ordered In₀.₄Ga₀.₄Al₀.₂P (Cm, #8), Pb on the In site (site 1 of 2), 1 in 6 by PBEsol -> cell length a 6.907 angstrom, lattice parameter b 3.982 angstrom, cell length c 16.56 angstrom, average bond length at the dopant site (4 nearest neighbors) 2.638 angstrom, relative change in mean atomic volume 1.526 %
ordered In₀.₅Ga₀.₅Se (R3m, #160), two-dimensional structure, 1 layer by LDA -> cleavage energy 0.23 J/m^2
Ge2SiN4 (I-42d) by r2SCAN -> cell length a 6.727 angstrom, cell length c 6.609 angstrom
PdPb2 (I4/mcm), (101) surface, 8.9 Å film by PET-OMat-S (machine-learned potential) -> γ_surf 0.46 J/m^2
GaAl4P5 (Imm2), neutral Al vacancy (site 1 of 2), 30-atom cell, from the pure elements by PET-OMat-S+D3(BJ) (machine-learned potential) -> energy of formation 5.21 eV
Cu3Au-type HfRh₃(111) slab, 9.1 Å film by r2SCAN -> D(E) averaged from about 0.2 eV below to about 0.2 eV above EF 0.940 states/eV per atom
ordered PbS₀.₅Te₀.₂₅Se₀.₂₅ (Fmm2, #42) by PBEsol -> E_form -0.45 eV/atom
AgCoGaO₃ (silver cobalt gallium oxide) (Pmn2₁, #31), (100)-oriented surface, 8.0 Å film by r2SCAN+rVV10 -> D(E) averaged from about 0.2 eV below to about 0.2 eV above EF 0.131 states/eV per atom, spin polarization around the Fermi energy -53.83 %, maximum local spin moment 2.623 μ_B
C₃GeSi₄ (Amm2, #38), neutral vacancy on the Si sublattice (next to 4 C), 48-atom cell by LDA -> D(E) averaged from about 0.4 eV below to about 0.4 eV above EF 0.181 states/eV per atom
Sn3Hf3S6TeSe5 (P31m) by PBE -> calculated bandgap 0.30 eV
NiHgAl₄ intermetallic (R3̄m, #166) by MACE-MPA-0 (machine-learned potential) -> single-crystal elastic constant C44 36.15 GPa
AlIn₂NP₂(112̄0) slab (P3m1, #156), 7.7 Å film by PBEsol -> mean nearest-neighbour distance 2.231 angstrom, distance between the top and bottom atomic planes of the slab 6.820 angstrom, shortest interatomic distance d_min 2.077 angstrom
rock-salt ClNa(110) slab (Fm3̄m, #225), 8.0 Å film by PET-OMat-S (machine-learned potential) -> γ_surf 0.31 J/m^2; vs measured: ClNa (Fm-3m): surface energy = 0.3 J/m² (in air, splitting)
ZrO2 (P42/nmc), neutral Li interstitial, 24-atom cell by r2SCAN+rVV10 -> maximum local spin moment 0.082 μ_B
ordered HfSn₀.₂₅Ge₀.₂₅Si₀.₅O₄ (P4̄m2, #115), neutral vacancy on the O sublattice (site 1 of 4), 24-atom cell, from the pure elements by PBE (remark: doubtful) -> energy of formation 5.54 eV
WAl2 (Cmmm), (100) surface, 3.7 Å film by LDA -> D(E) averaged from about 0.2 eV below to about 0.2 eV above EF 0.806 states/eV per atom